Computed values

Compound; Symmetry; Case; Theory; IP (G0W0, most stable surface) [eV]; one-shot GW electron affinity at the most stable facet [eV]
ZnCN2; I-42d; (110) surface; G0W0 from r2SCAN, with the vacuum from r2SCAN; 8.27; 2.64
NaAlSi2N4; Pc, no. 7; (010) surface plane; band alignment in G0W0 (on r2SCAN's bands); 6.00; 0.46